Calculated properties

| Formula | Symmetry | System | Method | Remark | Result |
|---|---|---|---|---|---|
| Li4Nb4SO7 | Cm, #8 | +1.5% biaxial strain in the (001) plane | PBEsol | - | hole eff. mass (directional harmonic avg.) 0.696 m₀; strain-induced change in total energy 3.941 meV per atom; half-trace of the in-plane stress tensor (compression negative) 4.386 GPa |
| MoPtSe3Te | Cm, #8 | - | PET-OMAD-S (machine-learned potential) | doubtful: it includes the strain energy of another functional's geometry | formation enthalpy -0.29 eV atom⁻¹ |
| NbW3Se7Te | P3m1, #156 | - | r2SCAN+D3(BJ) | - | average volume per atom 21.5 Å³/atom |
| URh2Ge2 | I4/mmm, #139 | - | rVV10 | - | total magnetic moment per atom 0.00 Bohr magnetons per atom |
| CdZnTe2 | Fdd2 | - | HSE06 | - | cell length a 9.001 Å; unit-cell parameter b 9.001 Å; length of lattice vector c 12.63 Å; D_calc 5.622 g cm⁻³; ⟨d_NN⟩ 2.709 Å |
| AsH4Br | P4/nmm | - | HSE06+D3 | doubtful: two programs disagree under rev-vdW-DF2 | hole eff. mass (directional harmonic avg.) 1.343 m₀ |
| C16H10ZnN4S4 | C2 | -1% biaxial strain in the (010) plane | rVV10 | - | average volume per atom 11.9 Å³/atom |
| Li2BaCrO4 | I-42m, #121 | - | PBEsol | - | average volume per atom 12.7 Å³/atom |
| TiPtPb | F-43m, #216 | - | PBEsol | - | Poisson's ratio (Voigt–Reuss–Hill average) 0.347; longitudinal sound velocity v_l (polycrystalline) 4.032 km s⁻¹; shear sound speed (polycrystalline) 1.950 km s⁻¹; Debye temperature from elastic constants 238.7 K |
| Co5AlCu | I4mm | -0.8% biaxial strain in the (001) plane | HSE06 | - | computed band gap 0.00 eV |
| Pb3S2Te | P-3m1 | - | PBE0 | - | computed band gap 1.35 eV |
| Sc3CoPt2 | P4/mmm | -1.5% biaxial strain in the (001) plane | OFR2 | - | DOS near E_F (about ±0.2 eV) 0.547 states/eV per atom |
| Y2TeO6 | I-42m, #121 | - | PBEsol | - | m_e* 0.64 m₀ |
| PdAu2Sn4 | R-3m, #166 | - | PBEsol | - | DOS near E_F (about ±0.2 eV) 0.420 states/eV per atom |
| Pb4SnSe3Te2 | R3m | -0.75% biaxial strain in the (11-20) plane | GFN1-xTB (tight binding) | - | strain-induced change in total energy 1.723 meV per atom; half-trace of the in-plane stress tensor (compression negative) -1.379 GPa |
| BaPbAl4S8 | P422, #89 | - | MACE-MPA-0 (machine-learned potential) | - | average volume per atom 24.9 Å³/atom |
| CdHg2ZnS4 | P3m1 | - | PBEsol | - | average volume per atom 23.7 Å³/atom |
| Au2GeSe3 | Cc | - | HSE06 | - | computed band gap 1.17 eV |
| MnPd | P4/mmm | - | rVV10 | not the ground state; doubtful: it relaxed to a cell whose proportions differ from the given one's by over 8% | computed band gap 0.00 eV |
| C6H12AgN2O8 | P-1, #2 | at 2 GPa | r2SCAN+D3(BJ) | - | average volume per atom 8.3 Å³/atom |
| Zn6Te5Se | I222, #23 | - | PBEsol | - | computed smallest valence-to-conduction band gap at the same k-point 0.435 eV |
| LiVPt2 | P4/mmm, #123 | - | TM | - | DOS near E_F (about ±0.2 eV) 0.675 states/eV per atom; mean Fermi velocity ⟨v_F⟩ 4.683 10⁵ m/s |
| SrTlO6I | P312, #149 | - | PBEsol | doubtful: two programs disagree under PBEsol | formation enthalpy -1.25 eV atom⁻¹ |
| CoBiO3 | Pm-3m, #221 | - | r2SCAN | - | average volume per atom 10.7 Å³/atom |